Simulation summary

Task: estimate the rev-vdW-DF2 result for Sc(cyclo[C(CH2)CHCHCHCH]) adsorbed on Al/Sc-terminated Al3Sc(111) precovered with 12.1 N per nm² (A = 1.16 nm²) (remark: this method missed its lab check on clean surfaces; the surface itself rearranges; the layer rearranges into a lower form than its reference; may include a further rebuilding of the surface).
Answer: formation energy (against Sc(s), CH4(g) and H2(g)) 2.45 eV and change in adsorption energy from the clean surface (positive if weaker) -2.17 eV

Task: estimate the GGA-PBEsol result for Mn diffusing along the Σ11 (113)[1-10] STGB of fcc Cu (remark: the same calculation in r2SCAN missed its lab check).
Answer: migration barrier of the pair of substitutional Mn and a vacancy on Cu sites (along [1-10]) 0.47 eV and migration barrier of the pair of substitutional Mn and a vacancy on Cu sites (along [33-2]) 0.98 eV

Task: estimate the r2SCAN+rVV10 result for the band of the rock of NH2 bonded to Si (the highest in wavenumber of 3 such; one mode per cell) at the reacting site after the step N-H* + Hf(NEtMe)4 → N-Hf(NEtMe)3* + HNEtMe on (0001) surface of β-Si3N4 bearing 6.0 NH2 and 6.0 NH per square nanometer (simulation cell of 1.5 nm²) (remark: not checked against measurements; the product may have lower forms).
Answer: infrared intensity (per cell, field normal to the surface) 5.9 km/mol

Task: estimate the ωB97X-D3(BJ) result for the vapor-phase ligand metathesis of MoOCl3 with Si2H6 giving MoH(O)Cl2 and SiH3SiH2Cl.
Answer: activation entropy at 298 K and 1 bar (from separated reactants, doublet path) -173.6 J/(mol K) and zero-point contribution to the activation enthalpy (from separated reactants, doublet path) 5.2 kJ/mol

Task: estimate the a collision-limit estimate on PBE0-D3(BJ) result for the gas-phase reaction Pt(dmae)2 → Pt(dmae) + dmae (dmae: 2-dimethylaminoethoxo) (remark: not checked against measurements).
Answer: log10 of an upper bound on the high-pressure rate constant in s⁻¹ (200 °C) -31.1, log10 of an upper bound on the high-pressure rate constant in s⁻¹ (300 °C) -21.6 and log10 of an upper bound on the high-pressure rate constant in s⁻¹ (400 °C) -15.0

Task: estimate the HSE06 ΔSCF on r2SCAN+rVV10 geometries result for an O atom (bonded to H and C; donating an H bond to O) of intact adsorbed acetic acid on amorphous HfO2 surface at a coverage of 6.7 OH per nm² (surface concentration Γ = 0.84 nm⁻²) (remark: not checked against measurements; one small patch, and a learned potential made the glass).
Answer: core-level O 1s binding-energy shift (relative to O bonded to H and C in gaseous AcOH) -1.88 eV

Task: estimate the PBE0-D3(BJ)//ωB97X-D3(BJ) result for dissociative ionization of gas-phase TaHF by electron impact to give TaF⁺ + H + 2e⁻ (remark: not checked against measurements; a ground state's spin is unsure).
Answer: thermochemical threshold energy at 0 K 10.37 eV

Task: estimate the RPBE ΔSCF on r2SCAN+rVV10 geometries result for a surface Co atom (bonded to 9 Co, and to 2 F of the adsorbate; 0.1 Å above the adsorbate-free surface's top heavy atom) beside reacted ClF3 (split into Cl (on Co) and 3 × F (on Co)) on pristine Co(0001) (surface concentration Γ = 1.19 nm⁻²) (remark: its lab check passed, but had no case like this; its calibration, in a metal, may not carry over; other products may be lower; about the mean of a spin-split line).
Answer: core-level Co 2p3/2 binding energy (from the Fermi level, calibrated to one measured line) 778.15 eV

Q: What does PBEsol ΔSCF on r2SCAN+rVV10 geometries give for a Hf atom (in C12H27HfO3; bonded to 3 O, and to 3 O of the surface) of the adsorbed product of the step O-H* + Hf(OtBu)4 → O-Hf(OtBu)3* + tBuOH on (0001)-oriented α-Al2O3 with its surface hydroxylated to 15.3 bridging OH per nm² (surface concentration Γ = 0.73 nm⁻²) (remark: its lab check passed, but had no case like this; its calibration, in a metal, may not carry over; the product may have lower forms; less sure for a transition metal in a compound)?
A: The core-level Hf 4f7/2 binding energy (from the vacuum level of the adsorbate-free surface, calibrated to one measured line) is 19.58 eV.

Task: estimate the rev-vdW-DF2 result for the reaction N2* → 2 N* on Si-terminated TiSi(210) (axes b < c < a).
Answer: N-N distance in the transition state (breaking bond) 1.79 Å, magnitude of the transition state's imaginary frequency (rigid slab) 581 cm-1, net Bader charge on the adsorbate in the transition state -2.44 e and zero-point correction to the forward barrier -0.06 eV

Q: What does HISS give for a Si dangling bond (backed by three Si, a centre of the Pb family) with B in place of the Si near the interface of SiO2 on Si(001) (model 3) (0.9 Å into the Si from interface 1) (remark: one site in one model; the same calculation in HSE06 missed its lab check)?
A: The transition level above valence band of Si (0/-1) is 1.36 eV.

Task: estimate the ωB97X-D3(BJ) result for the gas-phase reaction HF + Si(O)(OSiH3)2 → SiF(OH)(OSiH3)2 (second reactant: a molecular model of a silanone, which is an Si=O; surface modeled: silica).
Answer: H-F distance (broken bond, in the product) 2.90 Å, H-F Mayer bond order (broken bond, in the product) 0.00, H-O distance (new bond in the product) 0.96 Å, H-O Mayer bond order (new bond in the product) 0.93, Si-F distance (new bond in the product) 1.59 Å and Si-F Mayer bond order (new bond in the product) 1.17

Task: estimate the PBE0-D3(BJ) result for the gas-phase reaction SiH3I → SiHI + H2 (remark: the same calculation in ωB97M-V missed its lab check on main-group barriers).
Answer: activation enthalpy at 298 K (one step) 234.1 kJ/mol and activation entropy at 298 K and 1 bar (one step) 16 J/(mol K)

Q: What does RPBE//rev-vdW-DF2 give for scission of surface-bound SiF3CH3 into surface-bound CH3 and SiF3 on Ir(111) (remark: a much lower path may exist; DFT didn't follow the whole path; the reactant is unbound in this method, so this means little)?
A: The activation barrier from the adsorbed reactant is 1.71 eV.

Q: What does detailed balance with unit sticking on optB88-vdW//rev-vdW-DF2 give for the Si-terminated MoSi2(10-11) slab (hexagonal bulk structure) with SiClI3 adsorbed (remark: the same calculation in rev-vdW-DF2 missed its lab check on binding energies)?
A: The log10 of the desorption rate constant in s⁻¹ (200 °C) is 9.1, the log10 of the desorption rate constant in s⁻¹ (300 °C) is 10.4 and the log10 of the desorption rate constant in s⁻¹ (400 °C) is 11.4.

Task: estimate the ωB97M-V//ωB97X-D3(BJ) result for the gas-phase dissociative ionization e⁻ + AsH(NHMe)2 → AsH(NHMe) + NHMe⁺ (rearranged) + 2 e⁻ (remark: not checked against measurements).
Answer: thermochemical threshold energy at 0 K 8.52 eV

Task: estimate the RPBE result for interfacial Ni in the Rh(111)/Ti-TiN(111) coincidence interface (Ti-terminated TiN) (one solute per 1.00 nm² of interface, lattice-matched at 16:13 surface cells with a 13.9° twist, mismatch strain of -0.4% and -0.4% taken up by TiN) (remark: the same calculation in r2SCAN missed its lab check; an idealized interface, with no sites tried inside the TiN; the conductor would break within itself first).
Answer: Rice-Wang change in the work of separation per solute atom (negative if embrittling) (solute on the Rh fracture surface) 0.05 eV

Q: What does r2SCAN-D4//ωB97X-D3(BJ) give for gaseous SnMe3(O2CH) (name: (formato)trimethyltin) (remark: not checked against measurements)?
A: The vertical ionization energy is 9.27 eV, the adiabatic ionization energy is 8.33 eV, the adiabatic electron affinity (the anion is rearranged) is 0.21 eV and the anion vertical detachment energy (the anion is rearranged) is 1.93 eV.

Task: estimate the ωB97X-D3(BJ) result for gaseous Pd(allyl)⁻ (singlet, rearranged, anion of: (allyl)palladium).
Answer: shortest Pd-C distance 2.043 Å

Task: estimate the ωB97X-D3(BJ) result for gaseous HfCp2(OH)⁺ (singlet, cation of: bis(cyclopentadienyl)(hydroxo)hafnium).
Answer: shortest Hf-C distance (center to ligand) 2.461 Å, longest Hf-C distance (center to ligand) 2.496 Å, Hf-O distance 1.909 Å, Cp-Hf-Cp angle 133 degrees, smallest Cp-Hf-O angle 113 degrees and largest Cp-Hf-O angle 114 degrees

Q: What does HSE06 (partly with r2SCAN force constants) + T-matrix and Boltzmann transport give for germanium on the gallium site in α-GaN (direction-averaged, q = +1, n_def = 1e20 cm⁻³, carrier-phonon scattering not included) (remark: the same calculation in r2SCAN missed its lab check on dopants that give free carriers)?
A: The lattice thermal conductivity at 300 K (with only the defect's mass change) is 238 W/(m K).

Task: estimate the harmonic transition-state theory on optB88-vdW//rev-vdW-DF2 result for O2* dissociation to 2 O* on Ru(10-15) pre-covered with 8.9 O atoms/nm² (A = 1.35 nm²) (remark: the same calculation in rev-vdW-DF2 missed its lab check on clean surfaces' barriers; the layer rearranges into a higher form than its reference, and a lower one may exist; the search may have missed a lower arrangement of the layer).
Answer: log10 of the forward rate constant in s⁻¹ (200 °C) 9.4, log10 of the forward rate constant in s⁻¹ (300 °C) 10.0, log10 of the forward rate constant in s⁻¹ (400 °C) 10.5 and log10 of the backward rate constant in s⁻¹ (300 °C, per site at unit coverages) -6.6

Q: What does r2SCAN+rVV10 give for the reaction ethanedithiol → C2H5S2* + H* (by S-H scission, on the surface's metal atoms; ethanedithiol = 1,2-ethanedithiol) on clean (100) surface of TiN (supercell area of 1.16 nm²) (remark: a structure isn't fully relaxed)?
A: The Bader charge of the reacting S atom at the transition state is -0.32 e and the Bader charge of the reacting H atom at the transition state is -0.19 e.

Q: What does DD-r2SCAN give for zinc on the zirconium site in baddeleyite (ZrO2) (ground-state configuration in each charge state) (remark: not checked against measurements)?
A: The lowest principal value of the elastic dipole (positive if it expands the crystal) (charge -2, Fermi level at the valence band top) is -2.2 eV, the middle principal value of the elastic dipole (positive if it expands the crystal) (charge -2, Fermi level at the valence band top) is 0.3 eV and the highest principal value of the elastic dipole (positive if it expands the crystal) (charge -2, Fermi level at the valence band top) is 7.9 eV.

Q: What does RPBE//r2SCAN+rVV10 give for the removal of one surface atom as TiF4(g) on TiO2 (anatase) (101) surface, clean before treatment, with O loss of 5.2 atoms/nm² compensated by 2 F per lost O (cell area 1.16 nm²) (remark: not checked against measurements; an upper bound)?
A: The removal energy (at the easiest site found, with any ligands taken from the surface) is 1.14 eV.

Task: estimate the LDA + Landauer transport result for the hcp Ti (21-33) twin boundary (remark: the same calculation in r2SCAN missed its lab check; a lower structure may exist; may depend on the cell's size; its magnetic state is unsure).
Answer: specific resistance of one spin channel alone (spin up) 4.41 fΩ m² and specific resistance of one spin channel alone (spin down) 4.41 fΩ m²

Q: What does r2SCAN-D4//ωB97X-D3(BJ) give for gaseous MeOCH2CH2OMe (name: 1,2-dimethoxyethane) (remark: this method's mean absolute error is over its lab check's limit)?
A: The vertical ionization energy is 8.93 eV.

Task: estimate the BEEF-vdW on rev-vdW-DF2 geometries result for an ordered monolayer of the phosphonic acid C8H19O3P (R-PO(OH)2 → RPO3H* + ½ H2, R = octyl) on pristine Ta(110) (3.72 molecules per square nanometre, with 2 in the computational cell) (remark: not checked against measurements).
Answer: reaction energy per molecule (from the uncoated surface and the gas, negative if favourable) -3.08 eV and work function of the uncoated surface 5.00 eV

Q: What does r2SCAN+rVV10 give for Ti-doped polar orthorhombic HfO2 (Pca2₁) with Ti on 9.38% of cation sites (mechanically free, single SQS configuration Hf29Ti3O64, uniform polarization flip, spacer layers turn polar and polar layers turn into spacers)?
A: The mean travel of the anions relative to the cations is 0.552 Å and the effective charge of an anion over its travel is -1.94 e.

Task: estimate the r2SCAN on r2SCAN+rVV10 geometries result for the adsorbed product of the step O-H* + O-HfI3* → (O)2HfI2* + HI (earlier: HfI4 binds at O-H and loses I as HI) on amorphous SiO2 surface at a coverage of 4.1 OH per nm² (surface concentration Γ = 0.69 nm⁻²) (remark: one small patch, and a learned potential made the glass; the surface is metastable, as it has a lower form; the product may have lower forms).
Answer: shift of the vacuum level by the adsorbate (relative to the adsorbate-free surface) 0.00 eV

Task: estimate the PBE0-D3(BJ)//ωB97X-D3(BJ) result for the pre-reaction complex for the gas-phase abstraction reaction Ga(CH3)3 + CH3 → Ga(CH2)(CH3)2 + CH4 (S = 1/2) (remark: not checked against measurements).
Answer: enthalpy at 298 K relative to the separated reactants -19.3 kJ/mol

Task: estimate the rev-vdW-DF2 result for the decomposition of chemisorbed or physisorbed Al(CH3)F to surface-bound Al(CH3) and F on Al/Ir-terminated IrAl(110).
Answer: Al-F distance in the transition state (breaking bond) 2.50 Å, magnitude of the transition state's imaginary frequency (rigid slab) 147 cm-1, net Bader charge on the adsorbate in the transition state 0.34 e and zero-point correction to the forward barrier -0.02 eV